Simulation summary

formula  space group  system  method  remark  defect formation enthalpy ΔHf [eV]
Sn₂Pt₂S₇Te  No. 8  neutral Sn on the Pt site, pure-element reservoirs, 24-atom supercell  SCAN  doubtful: it includes the strain energy of another functional's geometry  0.4
Mo₃Cr₂N₅  No. 187  neutral N-site vacancy (next to 6 Cr), pure-element reservoirs, 40-atom supercell  r2SCAN+rVV10  -  1.0
ScPt2Zn  P63/mmc  neutral Sc-on-Pt antisite, 32-atom cell, from the pure elements  DFT (r2SCAN)  -  0.8
RbK₅As₂  No. 156  neutral interstitial Cu atom, pure-element reservoirs, 24-atom supercell  OFR2  doubtful: it includes the strain energy of another functional's geometry  1.5
Si₃CGe₂  No. 44  neutral C-site vacancy, pure-element reservoirs, 30-atom supercell  PET-OMat-S (machine-learned potential)  -  0.8
SrZn4Si3  P4/mmm  neutral Zn vacancy, 32-atom cell, from the pure elements  BEEF-vdW  doubtful: it includes the strain energy of another functional's geometry  0.5
Sc₄RuInGa₂  No. 166  neutral Ga-site vacancy, pure-element reservoirs, 32-atom supercell  hybrid DFT (HSE06)  doubtful: it includes the strain energy of another functional's geometry  1.4
In₆GaAs₇  No. 119  neutral As-site vacancy (site 2 of 4), pure-element reservoirs, 28-atom supercell  SOGGA  doubtful: it includes the strain energy of another functional's geometry  2.4
Cu₄GaGe  No. 12  neutral Ga-site vacancy, pure-element reservoirs, 24-atom supercell  MACE-MPA-0 (machine-learned potential)  -  1.2
Ti3TaAl8  Amm2  neutral Ti vacancy (site 1 of 3), 36-atom cell, from the pure elements  MACE-MPA-0 (machine-learned potential)  -  2.0
LaNiGa  No. 194  neutral Ga-site vacancy, pure-element reservoirs, 24-atom supercell  DFT (r2SCAN)  -  1.8
Zr₃Se₂Te₄  No. 164  neutral Zr-site vacancy (next to 6 Te), pure-element reservoirs, 36-atom supercell  r2SCAN+D3(BJ)  -  5.5
Sr₄SbTe₃  No. 221  neutral Sr-site vacancy (next to 6 Te), pure-element reservoirs, 32-atom supercell  DFT (PBEsol)  -  5.7
Sn4As3S  Cmmm  neutral As vacancy (site 1 of 2), 32-atom cell, from the pure elements  hybrid DFT (HSE06)  doubtful: it includes the strain energy of another functional's geometry  0.5
CaMg₆ZnO₈  No. 123  neutral Mg-site vacancy (site 3 of 3), pure-element reservoirs, 32-atom supercell  DFT (PBEsol)  -  7.9
Mo2NiAl5  P4/mmm  neutral Ni vacancy, 32-atom cell, from the pure elements  DFT (PBEsol)  -  1.4
Nb₃TiC₂Ge₂  No. 156  neutral interstitial C, pure-element reservoirs, 32-atom supercell  hybrid DFT (HSE06)  doubtful: it includes the strain energy of another functional's geometry  1.2
Hf₂WIrO₈  No. 65  neutral interstitial B atom, pure-element reservoirs, 24-atom supercell  DFT (PBEsol)  doubtful  0.4
Pt₂Cu₃  No. 84  neutral Pt-site vacancy, supercell size: 40 atoms, chemical potential limit: Cu-rich  optB88-vdW  doubtful: it includes the strain energy of another functional's geometry  1.0
Sc₄AgZnGa₂  No. 166  neutral Ga-site vacancy, pure-element reservoirs, 32-atom supercell  DFT (LDA)  doubtful: it includes the strain energy of another functional's geometry  2.6
Nb₁₀Si₇  No. 162  neutral Nb-site vacancy (site 2 of 3), supercell size: 34 atoms, chemical potential limit: Nb-rich  hybrid DFT (HSE06)  doubtful: it includes the strain energy of another functional's geometry  2.7
Sr₂TiTaO₆  No. 225  neutral O-site vacancy, pure-element reservoirs, 30-atom supercell  SevenNet-0 (machine-learned potential)  -  6.2
RbLaSiC₄N₈  No. 82  neutral N-site vacancy (2-fold site), pure-element reservoirs, 30-atom supercell  hybrid DFT (HSE06)  doubtful: it includes the strain energy of another functional's geometry  3.3
PdCoGe  No. 189  neutral Co on the Ge site (next to 3 Co, 2 Ge and 6 Pd), pure-element reservoirs, 27-atom supercell  r2SCAN+rVV10  not the ground state; doubtful: it includes the strain energy of another functional's geometry  1.2